Simulation summary

At the r²SCAN level, Pt5Se8 (space group C2/m) shows a mass per unit volume of 9.37 g/cm^3, a ΔE vs. competing phases of 123 meV atom⁻¹, an energy of cohesion of 4.06 eV per atom and a DOS at the Fermi level of 0.30 per eV per atom.
At the r²SCAN level, PbAl2Ba5 (space group I4/mcm) (no spin) shows a V/N of 43.5 Å³ per atom.